Calculated properties

r2SCAN meta-GGA gives Mg2HfO4 (C2/m) a hole mass 30° off the bc-plane normal of 0.50 mₑ, a hole effective mass along b of 1.8 mₑ and a hole effective mass mh* at 30° from [001] of 6.4 mₑ.

r2SCAN+U gives the iron vanadium oxide FeV2O6 (No. 102) a basal-plane hole effective mass of 6.8 mₑ.

r2SCAN+rVV10 gives ordered Rb0.5Li0.5Br (No. 63) a c-axis hole effective mass of 0.47 mₑ.

r2SCAN+U gives the cesium zinc nickel fluoride Cs2ZnNiF6 (No. 166) a basal-plane hole effective mass of 4.7 mₑ and a c-axis hole effective mass of 17 mₑ.

r2SCAN+rVV10 predicts that the cesium titanium sulfide Cs6TiS4 (No. 186) has a basal-plane hole effective mass of 4.9 mₑ and a c-axis hole effective mass of 14 mₑ.

r2SCAN+U predicts that the sodium zinc iron oxide Na4ZnFeO6 (No. 5) has an effective mass of holes at 8° to the a-axis of 15 mₑ and a m* of holes at 8° from the normal to (001) of 45 mₑ.

r2SCAN+U+rVV10 gives KCdCo2Cl8 (P-1) an effective mass of holes at 5° to the a-axis of 8.6 mₑ and a mh* at 18° from [1−1−1] of 20 mₑ.

r2SCAN meta-GGA predicts that NaIn(AsO4)F (No. 15) has a hole mass 18° off the bc-plane normal of 2.8 mₑ, a hole effective mass along b of 5.1 mₑ and a hole effective mass mh* at 18° from [001] of 9.2 mₑ.